When the reaction Te-O + NH3 → Te-NH2 + H-O of one molecule with one Te-O bond in vitreous TeO₂ (at one 1.99 Å bond picked as typical, with the attacked Te bonded to 4 O, and the leaving O to 2 Te at an angle of 126° to the bond) is calculated with rev-vdW-DF2 on r2SCAN+rVV10 geometries (remark: not checked against measurements; a learned potential made the glass), the initial-state energy (molecule next to the bond) referenced to the free gas and the bare glass is -0.26 eV.
When polar orthorhombic (Pca21) Hf₀.₇₅Zr₀.₂₅O₂ with Ca on 3.12% of the cation sites and compensating vacancies on 1.56% of the O sites (stress-free, one quasi-random Hf23Zr8CaO63 cell, uniform polarization reversal through the tetragonal structure) is calculated with r2SCAN (remark: not checked against measurements), the switching barrier Eb is 57.0 meV per formula unit, the total energy change on polarization reversal with the dopant configuration frozen is 15.7 meV per formula unit and the c-axis spontaneous polarization, half the polarization change on switching is 47.8 μC cm⁻².
When interstitial Al in zinc-blende CdTe in F-43m (with the pure elements as reservoirs) is calculated with HSE06 (remark: a lower state may be missing; the guest may have taken a host atom's site; not checked against measurements), the E_f(q = +1, EF = E_VBM) is 1.16 eV.
When P substituting for In near the interface of Al₂O₃ with In-terminated InP(001) (0.9 Å into the InP from interface 1, the upper cation-terminated (001) face of InP against Al2O3, at a site bonded to 2 O + 2 P, Fermi level at the VBM of InP, against black P and tetragonal In) is calculated with HSE06 (remark: one site in one model; includes a wider rearrangement of the stack; a hybrid's energy for a metal is a doubtful reference; not checked against measurements), the formation energy, charge state 0 is 0.53 eV and the formation energy, charge state -2 is 4.15 eV.
When the reaction O-SiMe2Cl* + H2O → O-SiMe2(OH)* + HCl (co-reactant's ligand exchange; following O-H* + SiMe2Cl2 → O-SiMe2Cl* + HCl; the grafted Si is bonded to one O of the surface) on (101) face of α-cristobalite (SiO₂) bearing 4.9 single silanols (≡Si–OH) per square nanometre (1.63 nm² cell) is calculated with transition-state theory on r2SCAN+rVV10 (remark: this method missed its lab check on barriers; a higher saddle may lie on the way), the log10(r/s⁻¹) per free site from the gas at 1 Torr and 100 °C is -3.9, the log10(r/s⁻¹) per free site from the gas at 1 Torr and 200 °C is -3.0, the log10(r/s⁻¹) per free site from the gas at 1 Torr and 300 °C is -2.4, the log10(r/s⁻¹) per free site from the gas at 1 Torr and 400 °C is -1.9, the decadic logarithm of the unimolecular rate constant (s⁻¹) for reaction of the adsorbed complex at 100 °C is -2.7 and the decadic logarithm of the unimolecular rate constant (s⁻¹) for reaction of the adsorbed complex at 200 °C is 0.1.
When P at the Σ5 (210)[001] symmetric tilt grain boundary in bcc W (substituting for W, 1.11 solute atoms per nm²) is calculated with r2SCAN + Landauer transport (remark: this method missed its lab check on pure metals' clean boundaries; the functionals differ widely on the added resistance; may not be converged), the added area-specific resistance vs. the undoped boundary is 0.030 fΩ m², the areal resistance is 1.45 fΩ m², the mean reflection coefficient for electrons is 55.3 % and the Landauer conductance per unit area is 0.3814 ×10¹⁵ S/m².
When an O atom (bonded to 2 Ga and 1 Zn; 2.69 Å from the defect) at an O vacancy holding two H (charge 0; as two H on metals; the missing O was bonded to 2 Ga and 2 Zn; nearest metals Ga at 2.2 Å, Ga at 2.4 Å, Zn at 2.5 Å, Zn at 2.6 Å and Ga at 3.6 Å) in amorphous Ga-Zn mixed oxide with a molar Ga-to-Zn ratio of 2:1 is calculated with HSE06 on r2SCAN geometries (remark: such values missed their lab check; a learned potential made the glass), the ¹⁷O quadrupolar coupling constant C_Q is 5.69 MHz.
We ran LAK on r2SCAN geometries on ZnSe (F-43m) with Al on 1.56% of the Zn sites (3.4×10²⁰ cm⁻³) (periodic array of neutral dopants, at the undoped r2SCAN lattice, no spin-orbit coupling) (remark: not checked against measurements) and found that its rms electron–defect scattering matrix element of the dopant multiplied by supercell volume Ω, for q = 0.48 Å⁻¹ at 0.94 eV from the conduction band edge is 100 eV Å³.
When the band of the rock of NH2 bonded to Si (the higher in wavenumber of 2 such; 2 modes per cell) at the reacting site after the step N-H* + HfCl4 → N-HfCl3* + HCl on β-Si3N4(10-10) with 4.5 NH2 and 4.5 NH per nm² (1.3 nm² cell) is calculated with rev-vdW-DF2 (remark: not checked against measurements; the product may have lower forms), the integrated IR absorption intensity per cell, polarised along the surface normal is 0.7 km/mol.
We ran HSE06 on the point defect Nb(In) in InAs (charge +1, 1 unpaired electron) (remark: from a small supercell, whose images affect the defect strongly) and found that its nearest-neighbor Nb–As distance (4 As atoms) is 2.54 Å and its Nb–As bond-stretching stiffness for each of the 4 As atoms closest to Nb is 7.3 eV/Å².
When Cl on O's site in amorphous In-Ga-Zn oxide (In:Ga:Zn = 2:1:1) (at an O site originally bonded to In at 2.02 Å, In at 2.06 Å, In at 2.12 Å) is calculated with HISS (remark: a learned potential made the glass; not checked against measurements; one site in one model; one of its charges may have a lower form; the ion has left its site, so it's more like an interstitial near a neutral vacancy), the Ec − ε(+/-) is -0.24 eV.
We ran r2SCAN+rVV10//rev-vdW-DF2 on the reaction Cu(hfac)(cod)* + O* → Cu(cyclo[CH2CH2CHCHCH2CHCHCH])(hfac)* + OH* on Cu(111) (cod: 1,5-cyclooctadiene, hfac: hexafluoroacetylacetonate) (remark: this method puts whole depositions too far uphill) and found that its energy of reaction with all species adsorbed separately is -0.37 eV.
We ran r2SCAN on HSE06 geometries on C on O's site next to interstitial Cu in α-Al2O3 in R-3c (charge +1, spin 1, about C1 symmetry, nucleus: C with 1 Cu at 1.89 Å and 4 Al at 1.97 to 2.11 Å, part of the defect and with the most spin) and found that its N↑ − N↓ in the atom's Voronoi cell is 0.929 electrons.
When SiHI₂ on the Si-terminated (101̄2) surface of NbSi₂ precovered with 16.3 F/nm² (1.53 nm² cell) is calculated with r2SCAN+rVV10//rev-vdW-DF2 (remark: the same calculation in rev-vdW-DF2 missed its lab check on clean surfaces; the surface itself rearranges; the layer rearranges into a lower form than its reference; the layer has a lower arrangement that the search missed; may include a further rebuilding of the surface), the energy of formation from HI(g), SiH₄(g) and H₂(g) is -2.51 eV.
When the transition state of the gas-phase protolysis MoOCl3F + HF → MoOCl2F2 + HCl (singlet path) is calculated with ωB97X-D3(BJ), the r(H–Cl) for the bond being formed is 1.57 Å and the Mayer bond order of the incipient H···Cl bond is 0.47.
When the point defect Pd(Zn) in ZnO (charge -1, spin 1/2, about Cs symmetry, nucleus: Pd with 3 O at 2.10 to 2.31 Å, part of the defect and with the most spin) is calculated with DD-PBE0 on HSE06 geometries, the N↑ − N↓ in the atom's Voronoi cell is 0.760 electrons.
When solution-phase oxidation of the Si-Si linkage of SiH₃-SiH₃ (a molecular cluster representing silicon) by HO₂⁻ in water (no further explicit waters, etchant at 1 mol/L, multistep oxidation) is calculated with ωB97M-V/SMD//B3LYP-D4 (remark: this method missed its lab check; with so few waters the barrier may be far off), the gas-phase electronic energy component of the Gibbs free energy of activation at 25 °C is -47.7 kJ/mol, the continuum solvation contribution to the Gibbs energy of activation at 25 °C is 40.7 kJ/mol, the zero-point energy contribution to the Gibbs free energy of activation at 25 °C is 4.3 kJ/mol, the thermal enthalpy contribution to the Gibbs free energy of activation at 25 °C is 1.5 kJ/mol and the activation entropy term −TΔS‡ at 25 °C is 31.3 kJ/mol.
We ran HSE06 on an O vacancy with added F near the interface of SiO2 on Si(001) (model 2) (0.8 Å into the Si from interface 1) (remark: one site in one model; this method missed its lab check) and found that its (+1/-1) charge transition level above the Si VBM is 0.74 eV.
We ran r2SCAN + T-matrix and Boltzmann transport on the point defect W(Ge) in rutile GeO₂ in P4₂/mnm (charge +1, 1 unpaired electron, no free-carrier scattering, 1e20 defects/cm³, 300 K, relaxation-time approximation) (remark: this method missed its lab check on dopants that give free carriers; the defect's scattering is probably a little low; leaves out scattering by the defect's spin or reorientation) and found that its phonon frequency f_50 at 50% of the accumulated κph is 4.0 THz and its MFP below which phonons contribute 50% of the lattice thermal conductivity is 50 nm.
When C_i at the 30° Shockley partial in cubic C in Fd3̄m (Burgers vector 1/6⟨112⟩, line along ⟨110⟩, glide plane (111), core structure: glide set, with its core atoms paired along the line, one defect per 10.1 Å of line) is calculated with HSE06 on r2SCAN geometries (remark: the same calculation in r2SCAN missed its lab check in Si), the binding energy to the dislocation in charge state 0 (positive = attractive) is 4.96 eV, the binding energy to the dislocation in charge state +1 (positive = attractive) is 4.39 eV and the binding energy to the dislocation in charge state -1 (positive = attractive) is 5.41 eV.
When B on Al's site near Al on Ru's site in cubic RuAl in Pm3̄m is calculated with RPBE (remark: not checked against measurements), the formation energy relative to that of off-center B on Ru's site is -0.57 eV.
When MgZnO2 (Pmc21) with Hf on 3.12% of the Zn sites (6.6×10²⁰ cm⁻³) (ordered alloy, periodic array of neutral dopants, at the undoped r2SCAN lattice, no spin-orbit coupling) is calculated with LAK on r2SCAN geometries (remark: not checked against measurements), the calculated host Eg without dopants is 2.854 eV and the calculated Eg between filled and empty bands (doped supercell, sampled k-points) is 0.501 eV.
When the reaction Si-O + NH3 → Si-NH2 + H-O of one molecule with one Si-O bond in a-SiOₓ (x = 1.5, Si₄₄O₆₆ model) (at one 1.63 Å bond picked for a low product, with the attacked Si bonded to 4 O, and the leaving O to 2 Si at an angle of 153° to the bond) is calculated with PBE0-D3(BJ) on r2SCAN+rVV10 geometries (remark: the glass is a bond-switching model), the calculated supercell bandgap at the Γ point prior to insertion of the molecule is 4.65 eV, the calculated supercell band gap at Γ with the unreacted molecule nearby is 4.72 eV, the calculated zone-centre energy gap of the cell at the reaction's saddle point is 4.22 eV and the calculated HOMO–LUMO gap of the product cell at Γ is 4.69 eV.
We ran r2SCAN+rVV10 on GaN(10-10), with one NH2 on each top Ga and one H on each top N, after adsorbing 8.1 HCl per nm² (0.99 nm² cell) and found that its initial mean Bader charge on lifted surface N with 2 bonds to added H is -1.31 e and its post-modification mean Bader charge, lifted surface N bonded to 2 added H is -1.13 e.